First-principles data

Compound & Symmetry & System & Functional & Remark & Result \\
\hline
TaSbO₄ & No. 33 & - & Meep, on r2SCAN+rVV10 with the gap of HSE06 & - & WGP extinction ratio at 193 nm 35.1 dB; pass-axis transmittance of the wire grid at 193 nm 24 % \\
copper titanate (CuTiO₃) & No. 9 & - & Meep, on r2SCAN+U with the gap of HSE06 & - & WGP extinction ratio at 193 nm 45.3 dB; pass-axis transmittance of the wire grid at 193 nm 27 % \\
BaLa₂Se₂F₄ & No. 139 & gap: HSE06, wavelength: 193, period: 100, width: 30, height: 150 & an index that was given by hand & a lower bound, with an index that was given by hand & WGP extinction ratio at 193 nm 64.4 dB \\
DyMg₃Ni₈ & No. 160 & - & Meep, on r2SCAN & - & WGP extinction ratio at 193 nm 10.5 dB; pass-axis transmittance of the wire grid at 193 nm 26 % \\
Cu₂VTe₂ & No. 122 & - & Meep, on r2SCAN with the gap of HSE06 & - & WGP extinction ratio at 193 nm 28.5 dB; pass-axis transmittance of the wire grid at 193 nm 28 % \\
copper(II) pyrovanadate (Cu₂V₂O₇) & No. 14 & gap: HSE06, wavelength: 193, period: 100, width: 30, height: 150 & Meep, on r2SCAN+U with the gap of HSE06 & - & WGP extinction ratio at 193 nm 50.4 dB; pass-axis transmittance of the wire grid at 193 nm 27 % \\
NiTi₂O₅ & No. 15 & - & Meep, on r2SCAN+U with the gap of HSE06 & - & WGP extinction ratio at 193 nm 39.5 dB; pass-axis transmittance of the wire grid at 193 nm 26 % \\
PbBi₂O₄ & No. 166 & - & Meep, on r2SCAN with the gap of HSE06 & - & WGP extinction ratio at 193 nm 30.9 dB; pass-axis transmittance of the wire grid at 193 nm 28 % \\
ordered In₀.₅Ga₀.₅N & No. 33 & - & Meep, on r2SCAN with the gap of HSE06 & - & WGP extinction ratio at 193 nm 37.1 dB; pass-axis transmittance of the wire grid at 193 nm 24 % \\
CoFe₂Te₃ & No. 59 & - & Meep, on r2SCAN with the gap of HSE06 & - & WGP extinction ratio at 193 nm 33.8 dB; pass-axis transmittance of the wire grid at 193 nm 26 % \\
trirutile V₂WO₆ & - & - & Meep, on r2SCAN+U with the gap of HSE06 & - & WGP extinction ratio at 193 nm 34.1 dB; pass-axis transmittance of the wire grid at 193 nm 27 % \\
Hg₃As₄O₈ & No. 14 & - & Meep, on r2SCAN+rVV10 with the gap of HSE06 & - & WGP extinction ratio at 193 nm 42.8 dB \\
MgAu2O4 & I41/a & - & Meep, on r2SCAN with the gap of HSE06 & - & WGP extinction ratio at 193 nm 30.9 dB; pass-axis transmittance of the wire grid at 193 nm 28 % \\
In₈Al & No. 139 & - & Meep, on r2SCAN & - & WGP extinction ratio at 193 nm -0.5 dB; pass-axis transmittance of the wire grid at 193 nm 37 % \\
Y₂AlTe₂I₅ & No. 12 & gap: HSE06, wavelength: 193, period: 100, width: 30, height: 150 & Meep, on r2SCAN with the gap of HSE06 & - & WGP extinction ratio at 193 nm 38.0 dB; pass-axis transmittance of the wire grid at 193 nm 27 % \\
mullite-type Bi₂Ga₂Al₂O₉ & - & gap: HSE06, wavelength: 193, period: 100, width: 30, height: 150 & Meep, on r2SCAN with the gap of HSE06 & - & WGP extinction ratio at 193 nm 30.9 dB; pass-axis transmittance of the wire grid at 193 nm 25 % \\
K₂Pt₃SnS₆ & No. 166 & - & Meep, on r2SCAN with the gap of HSE06 & - & WGP extinction ratio at 193 nm 29.4 dB; pass-axis transmittance of the wire grid at 193 nm 27 % \\
MgPdF₆ & No. 201 & gap: HSE06, wavelength: 193, period: 100, width: 30, height: 150 & Meep, on r2SCAN with the gap of HSE06 & - & WGP extinction ratio at 193 nm 26.3 dB; pass-axis transmittance of the wire grid at 193 nm 32 % \\